First-principles data

* Hf2TiN2 (C2/m, no. 12): r2SCAN+rVV10 W_adh with MgO(001) (DFT, r²SCAN+rVV10) 1.54 J m-2